compound	symmetry	system	method	ionization potential (IP) [eV]
C2H10AlB5N2O10	Pc	(1 0 0)-oriented surface, top layer H, then OH2, from the bulk band edges	r2SCAN+rVV10	6.5
ZrSe3	Cmcm	(110) surface, ending in Se over Se and Zr, from the bulk band edges	r2SCAN+rVV10	5.2